Computed values

With PBE+D3(BJ), we obtain for TiMo$_2$NbS$_8$ (P3m1, trigonal) a density of states within about 0.4 eV of the Fermi level of 0.301 states/eV per atom. Calculations on a sheet of W$_2$ReMoO$_8$ (isotropic in-plane strain of +0.75%) with PBEsol yield a work function of 4.9 eV. Calculations on In$_4$Se$_3$S (P3m1, trigonal) with PET-MAD-S 1.6+D3(BJ) (machine-learned potential) (remark: without LO-TO splitting) yield a highest zone-center phonon of 274 cm⁻¹. With HSE06+SOC, we obtain for AlAs (with the lattice vectors of AlP) a calculated band gap of 1.8 eV. In experiments on unstrained AlAs (cubic, F-43m), the band gap is 2.16 eV (indirect). With GFN1-xTB (tight binding), we obtain for Ti$_6$CN$_5$ (C2/m, monoclinic) (biaxially strained by +0.75% in the (100) plane) an energy relative to the unstrained cell of 1.473 meV/atom and a mean in-plane stress, positive in tension of 3.018 GPa. With LDA, we obtain for GeScSb$_3$S$_7$ (P3m1, trigonal) a calculated band gap of 0.4 eV. Calculations on CoCu (P$\bar{6}$m2, hexagonal) with r2SCAN (remark: doubtful: it includes the strain energy of another functional's geometry) yield a formation energy of 0.1 eV per atom. Calculations on GeBi$_2$Sb$_2$Te$_7$ (P$\bar{3}$m1, trigonal) with LDA yield a lowest optical phonon at the zone centre (negative if imaginary) of 18.76 cm⁻¹.